Computed values

When MnMo8Nb2 (C2/m) is calculated with r²SCAN, the volume is 15.8 Å3/atom.
When Cr13Mn2S20 (P-1) is calculated with r²SCAN, the volume is 17.1 Å3/atom.